Formula & Space group & System & Functional & Remark & Result \\
\hline
monoclinic K4HClBr2 & P2/m & - & HSE06 hybrid DFT & - & length of lattice vector a 7.823 Å; unit-cell edge length b 4.518 Å; c-axis lattice parameter 7.850 Å; volumetric mass density 2.237 g/cm³; average nearest-neighbor distance ⟨dNN⟩ 3.134 Å; K–neighbour distance averaged over the 6 closest atoms 3.201 Å \\
rhombohedral NaIrPb2O6 & R3 & neutral lead-on-sodium antisite defect, 40 atoms per supercell, pure elements as reference & DFT-LDA & doubtful: it includes the strain energy of another functional's geometry & energy of formation 1.14 eV \\
BaIr4Si4 & I4/m & (001) surface, 8.2 Å film & vdW-DF3-opt2 & doubtful: it includes the strain energy of another functional's geometry & surface energy σ 1.71 J/m2 \\
tetragonal Ba2AuSb & P4/mmm & neutral antimony self-interstitial, 32 atoms per supercell, pure elements as reference & HSE06 hybrid DFT & doubtful: it includes the strain energy of another functional's geometry & energy of formation 1.24 eV \\
monoclinic In5Ga2As2Sb5 & Cm & substitutional germanium on the indium site (site 3 of 5), site fraction 1/15 & r2SCAN meta-GGA & - & substitution energy E_sub 1.11 eV \\
rhombohedral In6AlAs6Sb & R3m & - & r2SCAN meta-GGA & - & theoretical electronic gap between occupied and empty levels 0.000 eV \\
tetragonal In2SbBi & P-4m2 & substitutional magnesium on the indium site, site fraction 1/16 & BEEF-vdW & doubtful: it includes the strain energy of another functional's geometry & substitution energy E_sub -0.16 eV \\
HfAs & Cmcm & (010) surface, 9.7 Å film & HSE12s & - & theoretical band gap 0.00 eV \\
hexagonal La3RhAl3Sn2 (10-10) surface & P-62m & thickness t = 12.9 Å & rev-vdW-DF2 & - & density of states within about 0.2 eV of the Fermi energy 0.585 states/eV per atom \\
YScInAl & P4mm & Hg substituting for In, 1 in 8 & optB88-vdW & - & density of states within about 0.4 eV of the Fermi energy 0.654 states/eV per atom \\
hexagonal CuSe2 (11-20) surface & P63/mmc & thickness t = 9.5 Å & DFT (PBEsol) & - & surface energy σ 0.43 J/m2 \\
tetragonal LaZnSi (110) surface & I41md & thickness t = 7.5 Å & HSE06 hybrid DFT & - & theoretical band gap 0.00 eV \\